Crystal, Case, Functional, Remark, Desorption energy of the etch product [eV]
MgCl2(10-14), "reaction Mg(acnac)* + Cl* → Mg vacancy + MgCl(acnac)(g) (acnac = 4-iminopent-2-en-2-olate) at a top Mg atom (originally bonded to 5 Cl), 1.56 nm² cell", r2SCAN+rVV10, not checked against measurements, 2.83
α-AlF3(11-20), "reaction Al(CO)* + 3 F* → Al vacancy + AlF3(CO)(g) at a top Al atom (originally bonded to 5 F), 1.39 nm² cell", ωB97M-V//r2SCAN+rVV10, not checked against measurements, 4.19
"α-Al2O3 (0001), clean surface", "reaction Al(CH3COO)3* + 3 H* (on O) → Al vacancy holding 3 H + Al(CH3COO)3(g) at a top Al atom (originally bonded to 3 O), in-plane supercell area: 1.37 nm2", HSE06-D3(BJ)//r2SCAN+rVV10, not checked against measurements; a state may be metastable, 6.28
bare β-Ga2O3(010), "reaction GaCl3(py)2* + 3 H* (on O) → Ga vacancy holding 3 H + GaCl3(py)2(g) (py = pyridine) at a top Ga atom (originally bonded to 3 O), 1.37 nm² cell", ωB97M-V//r2SCAN+rVV10, "not checked against measurements; a state may be metastable; crowded by its periodic images; the surface is metastable, as it has a lower form", 3.15
Cu(111) with an adatom, "reaction CuCl(PEt3)* → CuCl(PEt3)(g) at the added Cu atom (originally bonded to 3 Cu), 1.37 nm² cell", r2SCAN+rVV10, not checked against measurements, 2.31
(-111)-oriented β-ZrF4 surface, "reaction Zr(hfac)4* → Zr vacancy + Zr(hfac)4(g) at a top Zr atom (originally bonded to 6 F), in-plane supercell area: 1.80 nm2", RPBE//r2SCAN+rVV10, not checked against measurements; crowded by its periodic images, -0.85
unmodified anatase TiO2(101), "reaction Ti(HCOO)4* + 4 H* (on O) → Ti vacancy holding 4 H + Ti(HCOO)4(g) at a top Ti atom (originally bonded to 5 O), in-plane supercell area: 1.55 nm2", ωB97M-V//r2SCAN+rVV10, not checked against measurements; the last uptake includes an O atom's return to its site, 3.87
a-AlOF, "reaction Al(PMe3)* + 3 F* → Al vacancy + AlF3(PMe3)(g) at a top Al atom (originally bonded to 4 F and 2 O), 1.39 nm² supercell with the surface rebuilt", rev-vdW-DF2//r2SCAN+rVV10, not checked against measurements; a state may be metastable; one site of one small amorphous model, 4.00
fluorinated monoclinic HfO2(-111) surface at a F coverage of 18.3 nm⁻², "reaction HfH* + 3 F* → Hf vacancy + HfHF3(g) at a top Hf atom (originally bonded to already come out onto the surface, 6.3 Å from its site, and has 6 F), 1.31 nm² supercell with the surface rebuilt", RPBE//r2SCAN+rVV10, "not checked against measurements; the surface has many rebuilt forms, and lower ones may exist; the surface is metastable, as it has a lower form", 0.22
"fluorinated ZnO(10-10) in the wurtzite structure, 11.9×10¹⁴ F/cm²", "reaction Zn(CF3COO)2* → Zn vacancy + Zn(CF3COO)2(g) at a top Zn atom (originally bonded to 4 F and 1 O), in-plane supercell area: 1.34 nm2", ωB97M-V//r2SCAN+rVV10, "not checked against measurements; the surface is metastable, as it has a lower form", 3.54
bare bixbyite In2O3(111), "reaction In(OiPr)3* + 3 H* (on O) → In vacancy holding 3 H + In(OiPr)3(g) at a top In atom (originally bonded to 5 O), 1.78 nm² cell", HSE06-D3(BJ)//r2SCAN+rVV10, not checked against measurements; a state may be metastable, 4.47
5-coordinated surface site of ScF3 (100), "reaction Sc(HCOO)2* + F* → Sc vacancy + ScF(HCOO)2(g) at a top Sc atom (originally bonded to 5 F), in-plane supercell area: 1.62 nm2", HSE06-D3(BJ)//r2SCAN+rVV10, not checked against measurements; a state may be metastable; the vacancy's form may be peculiar to r2SCAN+rVV10, 6.17
HfF4(100) with one added HfF4 unit, "reaction Hf(NH3)* + 4 F* → HfF4(NH3)(g) at the added Hf atom (originally bonded to 6 F), 1.52 nm² cell", ωB97M-V//r2SCAN+rVV10, not checked against measurements, 2.73
HfF4(100), "reaction Hf(OCH3)2* + 2 F* → Hf vacancy + HfF2(OCH3)2(g) at a top Hf atom (originally bonded to 6 F), 1.52 nm² cell", r2SCAN+rVV10, not checked against measurements; a state may be metastable, 4.25
LaF3(0001), "reaction La(dmae)* + 2 F* → La vacancy + LaF2(dmae)(g) (dmae = 2-dimethylaminoethoxide) at a top La atom (originally bonded to 9 F), in-plane supercell area: 1.33 nm2", ωB97M-V//r2SCAN+rVV10, not checked against measurements, 6.82
clean (100) surface of MgO, "reaction Mg(Me2amd)2* + 2 H* (on O) → Mg vacancy holding 2 H + Mg(Me2amd)2(g) (Me2amd = N,N'-dimethylacetamidinate) at a top Mg atom (originally bonded to 5 O), in-plane supercell area: 1.41 nm2", HSE06-D3(BJ)//r2SCAN+rVV10, not checked against measurements; a state may be metastable, 3.30
NiCl2(10-14), "reaction Ni(HCOO)* + Cl* → Ni vacancy + NiCl(HCOO)(g) at a top Ni atom (originally bonded to 5 Cl), in-plane supercell area: 1.44 nm2", ωB97M-V//r2SCAN+rVV10, not checked against measurements, 3.29
CuCl2(001), "reaction Cu(N2H4)2* + 2 Cl* → Cu vacancy + CuCl2(N2H4)2(g) at a top Cu atom (originally bonded to 4 Cl), in-plane supercell area: 1.67 nm2", RPBE//r2SCAN+rVV10, not checked against measurements; a lower magnetic state may exist; a state may be metastable; its electronic state is in doubt, 0.49
fluorinated monoclinic HfO2(-111) surface at a F coverage of 18.3 nm⁻², "reaction Hf(CO)2* + 4 F* → Hf vacancy + HfF4(CO)2(g) at a top Hf atom (originally bonded to already come out onto the surface, 6.3 Å from its site, and has 6 F), 1.31 nm² supercell with the surface rebuilt", HSE06-D3(BJ)//r2SCAN+rVV10, "not checked against measurements; the surface has many rebuilt forms, and lower ones may exist; the surface is metastable, as it has a lower form", 2.73
fluorinated monoclinic ZrO2(-111) surface at a F coverage of 18.0 nm⁻², "reaction Zr(py)* + 4 F* → Zr vacancy + ZrF4(py)(g) (py = pyridine) at a top Zr atom (originally bonded to already come out onto the surface, 6.4 Å from its site, and has 6 F), 1.33 nm² supercell with the surface rebuilt", rev-vdW-DF2//r2SCAN+rVV10, "not checked against measurements; includes a rearrangement of the surface; the surface has many rebuilt forms, and lower ones may exist; the surface is metastable, as it has a lower form", 2.51